DFT results

Calculations on Hf3Se2Te4 (space group No. 164) with r2SCAN+D3(BJ) yield a bulk modulus of 28 GPa.

With MACE-MPA-0 (machine-learned potential), we obtain for Li7O2I3 (space group No. 139) a C44 of 3.24 GPa, a Voigt-Reuss-Hill Poisson ratio ν_VRH of 0.194, a vL (polycrystal) of 2.580 km s⁻¹, a transverse wave speed cT in a polycrystalline solid of 1.590 km s⁻¹ and a Debye temperature (elastic) of 195.9 K.

Calculations on Zn3Ni3Ge (space group No. 166) with WC (remark: doubtful) yield a N(E) within ~0.2 eV of EF of 0.502 states/eV per atom.

Calculations on magnesium sulfate (space group No. 141) with HSE06 yield a calculated smallest direct gap of 7.953 eV.